Simulation summary

harmonic transition-state theory on r2SCAN+rVV10//rev-vdW-DF2 gives the splitting of adsorbed NO into nitrogen and oxygen adatoms on the ruthenium/silicon-terminated (110) face of RuSi with the CsCl crystal structure (remark: the same calculation in rev-vdW-DF2 missed its lab check on barriers) a log10 of the forward rate constant in s⁻¹ (200 °C) of 7.1, a log10 of the forward rate constant in s⁻¹ (300 °C) of 7.9, a log10 of the forward rate constant in s⁻¹ (400 °C) of 8.5 and a log10 of the backward rate constant in s⁻¹ (300 °C, per site at unit coverages) of -8.7.